| Crystal | System | Method | Remark | d(N–Si) at the transition state for the bond being cleaved [Å] | Imaginary frequency of the transition state (magnitude, rigid slab) [cm⁻¹] | Bader charge on the adsorbate in the transition state (net) [e] | ΔE_ZPE‡ for the forward reaction [eV] |
|---|---|---|---|---|---|---|---|
| dissociation step SiH₃N(CH₃)₂(a) → N(CH₃)₂(a) + SiH₃(a) on the Si-terminated NiSi₂(111) slab with extra Si preadsorbed at an areal density of 15.6 nm⁻² | 1.15 nm² surface supercell | rev-vdW-DF2 | the surface itself rearranges; the layer rearranges into a lower form than its reference | 2.04 | 257 | -0.33 | -0.04 |
| bond scission in SiHN(CH₃)₂* to give N(CH₃)₂* and SiH* on NiSi(010) with a mixed Ni–Si termination (axis convention b < a < c) | - | rev-vdW-DF2 | - | 2.67 | 124 | -0.42 | -0.05 |